Formula & Case & Method & Remark & Result \\
\hline
TiN(100) (clean surface) & Cl atom (bonded to Mo) of intact adsorbed MoOCl4, θ = 0.86 nm⁻² & RPBE ΔSCF on r2SCAN+rVV10 geometries & not checked against measurements; partly dissociated, with a bond stretched by over 18%; may be in another magnetic state; a charge-transfer final state, so the main line may lie higher & Cl 2p3/2 BE shift (after adding the work function of the surface without adsorbates, reference: Cl attached to Mo in MoOCl$_4$ vapor) -5.81 eV \\
pristine surface of amorphous Al$_2$O$_3$ & Cl atom (bonded to Al of the surface) of reacted SiH2Cl2 (split into ClH2Si (on O) and Cl (on Al)), θ = 0.90 nm⁻² & r2SCAN ΔSCF on r2SCAN+rVV10 geometries & not checked against measurements; one small patch, and a learned potential made the glass; other products may be lower & Cl 2p3/2 XPS chemical shift referenced to the Cl atom bonded to Si in the free SiH$_2$Cl$_2$ molecule -2.11 eV; initial-state contribution to the chlorine 2p3/2 chemical shift from chlorine bonded to silicon in SiH$_2$Cl$_2$ vapour -1.26 eV; core-hole screening part of the Cl 2p3/2 CLS relative to Cl bonded to Si in an isolated SiH$_2$Cl$_2$ molecule -0.85 eV \\
clean 4H-SiC (11$\bar{2}$0) & Cl atom (in ClH2Si; bonded to Si, and to Si of the surface) of reacted SiH2Cl2 (split into ClH2Si (on C and Si) and Cl (on Si)), θ = 0.93 nm⁻² & r2SCAN ΔSCF on r2SCAN+rVV10 geometries & not checked against measurements; other products may be lower & Cl 2p3/2 XPS chemical shift referenced to the Cl atom bonded to Si in the free SiH$_2$Cl$_2$ molecule -0.39 eV; initial-state contribution to the chlorine 2p3/2 chemical shift from chlorine bonded to silicon in SiH$_2$Cl$_2$ vapour 1.79 eV; core-hole screening part of the Cl 2p3/2 CLS relative to Cl bonded to Si in an isolated SiH$_2$Cl$_2$ molecule -2.18 eV \\
bare W(110) & Cl atom (bonded to Si, and to W of the surface; one of 4 alike) of intact adsorbed Si2Cl6, coverage 0.88 per nm² & RPBE ΔSCF on r2SCAN+rVV10 geometries & not checked against measurements; at best metastable, as a reacted form is lower & Cl 2p3/2 BE shift (after adding the work function of the surface without adsorbates, reference: Cl attached to Si in Si$_2$Cl$_6$ vapor) -1.23 eV \\
($\bar{1}$11)-oriented monoclinic HfO$_2$ with a hydroxylated surface holding 2.3 terminal OH, 2.3 bridged OH and 2.3 H$_2$O per square nanometre & Cl atom (bonded to Hf, and to Hf of the surface) of intact adsorbed HfCl4, θ = 0.76 nm⁻² & HSE06 ΔSCF on r2SCAN+rVV10 geometries & not checked against measurements; a bond of the surface opens & Cl 2p3/2 XPS chemical shift referenced to the Cl atom bonded to Hf in the free HfCl$_4$ molecule -2.14 eV \\
bare InP(110) & Cl atom (bonded to Mo; Cl-Mo 2.42 Å) of intact adsorbed MoO2Cl2, coverage 0.68 per nm² & r2SCAN ΔSCF on r2SCAN+rVV10 geometries & not checked against measurements; less sure, as electrons probably drifted into a level that the hole pulls down & Cl 2p3/2 XPS chemical shift referenced to the Cl atom bonded to Mo in the free MoO$_2$Cl$_2$ molecule -3.46 eV; core-hole screening part of the Cl 2p3/2 CLS relative to Cl bonded to Mo in an isolated MoO$_2$Cl$_2$ molecule -2.00 eV \\
(100) surface of Si$_{0.5}$Ge$_{0.5}$ with each dimer capped by OH at silicon and H at germanium, the groups alternating sides along the row & Cl atom (bonded to Hf; one of 4 alike) of intact adsorbed HfCl4, θ = 0.82 nm⁻² & r2SCAN ΔSCF on r2SCAN+rVV10 geometries & not checked against measurements; one random arrangement of the alloy & Cl 2p3/2 XPS chemical shift referenced to the Cl atom bonded to Hf in the free HfCl$_4$ molecule -2.04 eV; initial-state contribution to the chlorine 2p3/2 chemical shift from chlorine bonded to hafnium in HfCl$_4$ vapour -0.83 eV; core-hole screening part of the Cl 2p3/2 CLS relative to Cl bonded to Hf in an isolated HfCl$_4$ molecule -1.21 eV \\
Si(100)-(2×1) with every dimer capped by one OH and one H, the OH groups aligned on one side of the row & Cl atom (in Cl3Sn; bonded to Sn; accepting an H bond from O; one of 3 alike) of reacted SnCl4 (split into Cl3Sn (on Si) and Cl (on Si)), θ = 0.85 nm⁻² & r2SCAN ΔSCF on r2SCAN+rVV10 geometries & not checked against measurements; the surface is metastable, as it has a lower form; other products may be lower & Cl 2p3/2 XPS chemical shift referenced to the Cl atom bonded to Sn in the free SnCl$_4$ molecule -2.90 eV; initial-state contribution to the chlorine 2p3/2 chemical shift from chlorine bonded to tin in SnCl$_4$ vapour -1.27 eV; core-hole screening part of the Cl 2p3/2 CLS relative to Cl bonded to Sn in an isolated SnCl$_4$ molecule -1.63 eV \\